Computed values

- K3Dy3US8 (space group R-3m): r²SCAN+rVV10 in-plane (ab) hole effective mass 15 m_e
- Mn5V(PO4)6 (space group P1): r²SCAN+U m_h at 9° to the (001) plane normal 34 m_e
- Rb3NaMn2Cl8 (space group P-3m1): r²SCAN+U+rVV10 in-plane (ab) hole effective mass 2.7 m_e
- Li2Cr3(P2O7)2 (space group P-1): r²SCAN+U effective hole mass m_h parallel to [101] 23 m_e
- Ba2GdSbO6 (space group R-3): r2SCAN meta-GGA in-plane (ab) hole effective mass 2.4 m_e, hole effective mass along [001] 2.0 m_e
- KMnW2O8 (space group C2/m): r²SCAN+U hole eff. mass (a direction) 3.1 m_e, hole effective mass along [010] 9.2 m_e
- K2ScNpS4 (space group P2/m): r²SCAN+rVV10 hole effective mass along [010] 0.18 m_e, hole effective mass at 4° from the a axis 1.2 m_e, m_h at 4° to the (001) plane normal 8.9 m_e
- Cu2ZrSeS2 (space group C2/m): r2SCAN meta-GGA hole effective mass along [010] 0.30 m_e, hole effective mass m_h* at 17° from [001] 1.2 m_e, hole effective mass at 17° from the normal to the bc plane 1.7 m_e
- stannite CZGS: r2SCAN meta-GGA in-plane (ab) hole effective mass 0.76 m_e, hole effective mass along [001] 0.84 m_e
- MgHTe (space group C2/m): r²SCAN+rVV10 m_h at 11° to the (001) plane normal 2.1 m_e, hole effective mass at 11° from the a axis 2.9 m_e, hole effective mass along [010] 3.3 m_e
- LaIrSbO6 (space group P312): r2SCAN meta-GGA in-plane (ab) hole effective mass 2.9 m_e, hole effective mass along [001] 4.2 m_e
- AcRh(BO3)2 (space group R-3): r2SCAN meta-GGA in-plane (ab) hole effective mass 2.8 m_e, hole effective mass along [001] 2.9 m_e
- Sr2MnS3 (space group Pnma): r2SCAN meta-GGA hole effective mass along [001] 3.3 m_e, hole eff. mass (a direction) 6.4 m_e, hole effective mass along [010] 14 m_e
- ordered Sn0.5Ge0.5O2 (space group Cmmm): r2SCAN meta-GGA hole eff. mass (a direction) 1.3 m_e, hole effective mass along [010] 1.4 m_e, hole effective mass along [001] 1.9 m_e
- Cs2TlScBr6 (space group R-3): r²SCAN+rVV10 in-plane (ab) hole effective mass 1.5 m_e, hole effective mass along [001] 1.4 m_e
- FeAuF6 (space group R-3): r²SCAN+U in-plane (ab) hole effective mass 2.1 m_e, hole effective mass along [001] 2.5 m_e
- SrGaIrO5 (space group C2/c): r2SCAN meta-GGA hole effective mass along [001] 0.84 m_e, hole effective mass along [010] 7.3 m_e, m_h* normal to the bc plane 30 m_e
- Rb2NaCaCl5 (space group Cmcm): r²SCAN+rVV10 hole effective mass along [001] 0.98 m_e, hole eff. mass (a direction) 2.0 m_e, hole effective mass along [010] 21 m_e
- Tl2SrO2 (space group R-3m): r²SCAN+rVV10 in-plane (ab) hole effective mass 1.1 m_e, hole effective mass along [001] 0.61 m_e
- Pb2O(CO3) (space group P212121): r2SCAN meta-GGA hole effective mass along [001] 3.5 m_e, hole eff. mass (a direction) 3.8 m_e, hole effective mass along [010] 4.4 m_e
- Pb2MnPuO6 (space group C2/m): r²SCAN+U hole effective mass perpendicular to the ab plane 8.5 m_e, hole effective mass along [010] 11 m_e, hole eff. mass (a direction) 20 m_e
- CsReH2Cl8 (space group P-1): r²SCAN+rVV10 effective mass of holes at 2° to the b-axis 3.4 m_e, hole effective mass at 11° from the a axis 14 m_e
- Rb6Pd3Br4Cl8 (space group Amm2): r²SCAN+rVV10 hole eff. mass (a direction) 2.0 m_e
- KTlZnCl4 (space group P21/m): r²SCAN+rVV10 hole effective mass perpendicular to the ab plane 1.3 m_e, hole effective mass along [010] 1.9 m_e, hole eff. mass (a direction) 2.8 m_e
- Li2PdH4 (space group I4/mmm): r2SCAN meta-GGA in-plane (ab) hole effective mass 5.9 m_e, hole effective mass along [001] 0.56 m_e
- iron thiogallate (space group I-4): r2SCAN meta-GGA in-plane (ab) hole effective mass 2.3 m_e
- YIn2GaBr6 (space group R3): r²SCAN+rVV10 in-plane (ab) hole effective mass 0.70 m_e, hole effective mass along [001] 4.2 m_e
- Ba5Bi2O10 (space group Cc): r2SCAN meta-GGA effective hole mass 9° away from the [10−1] direction 23 m_e
- Sn3S4 (space group C2/m): r²SCAN+rVV10 hole effective mass along [001] 0.15 m_e, hole effective mass along [010] 0.72 m_e, m_h* normal to the bc plane 1.5 m_e
- Tl2PtBr2Cl2 (space group Pmm2): r²SCAN+rVV10 hole eff. mass (a direction) 0.43 m_e, hole effective mass along [010] 0.74 m_e, hole effective mass along [001] 0.74 m_e
- FrK2Ag3Bi2 (space group R-3m): r²SCAN+rVV10 in-plane (ab) hole effective mass 0.77 m_e, hole effective mass along [001] 0.35 m_e
- NaMgMnCl6 (space group C2/c): r²SCAN+U hole effective mass at 2° from the a axis 5.0 m_e, hole effective mass along [010] 17 m_e, m_h at 2° to the (001) plane normal 40 m_e